Calculated properties

We ran GGA-PBEsol on CdPb3SSe3 (R3m) (+1% isotropic strain within the (0001) plane) and found that its hole mass (harmonic mean over directions) is 0.195 m_e, its energy relative to the unstrained cell is 1.219 meV/atom and its mean in-plane stress, positive in tension is 0.786 GPa.
When Cu2HIO (Pnma) is calculated with PBE+D3(BJ) (remark: doubtful), the hole mass (harmonic mean over directions) is 1.180 m_e.
When BrCsI5RbSi (Imm2) is calculated with GLLB-SC (remark: doubtful), the hole mass (harmonic mean over directions) is 0.911 m_e.
When ordered Sn0.5Ge0.5C3 (P-42m) is calculated with GFN1-xTB (tight binding) (remark: doubtful), the hole mass (harmonic mean over directions) is 0.968 m_e.